Calculations on HfSnS₄ (No. 74) with PET-OMAD-S (machine-learned potential) yield a bulk modulus of 43 GPa. Calculations on NiCuAl₂ (No. 123) with PBEsol yield a bulk modulus of 152 GPa.